Simulation summary

ωB97M-V/SMD//B3LYP-D4 with no outer waters gives aqueous-phase [Fe(C2H2N3)(H2O)5]+ (octahedral, quintet, ligand bound by 1 ring N; ligand, in any protonation state: 1,2,4-triazole) an energy of the highest occupied molecular orbital of -8.671 eV, an E_LUMO (possibly a diffuse state) of 0.472 eV, a solvation energy from a continuum solvent model of -378.6 kJ mol⁻¹ and a dipole moment about the center of mass of 16.51 D.

r²SCAN+rVV10 predicts that the reaction Ge2H6(g) → Ge2H5* + H* (dissociative adsorption) at two neighbouring rebonded atoms at a step's foot (bare Si and bare Si) on H-covered Si(001)-(2×1) with rebonded SB step edges, apart from the reacting sites (4.73 nm² surface cell) (remark: not checked against measurements) has an adsorption energy prior to reaction, negative for binding of -0.42 eV and an energy of the product relative to the separated reactants of -2.78 eV.